Calculated properties

(101) face of α-cristobalite (SiO2) bearing 4.9 single silanols (≡Si–OH) per square nanometre, reaction O-SiH2(NEt2)* + NH2 → O-SiH(NEt2)* + NH3 (hydrogen abstraction by a radical; following O-H* + SiH2(NEt2)2 → O-SiH2(NEt2)* + HNEt2; the grafted Si is bonded to one O of the surface), 1.63 nm² surface cell / rev-vdW-DF2//r2SCAN+rVV10 (remark: not checked against measurements; no other adsorption site was searched) / reactant E_ad (negative for exothermic adsorption) -0.38 eV
H-covered Si(111), reaction BH3(g) + H* → BH2* + H2(g) (exchange with a surface group; the two bonds swap partners) at a surface Si atom, 1.15 nm² cell / HSE06-D3(BJ)//r2SCAN+rVV10 (remark: not checked against measurements) / pre-reaction adsorption energy, negative when bound -0.88 eV / reaction energy from separated reactants to separated products 0.01 eV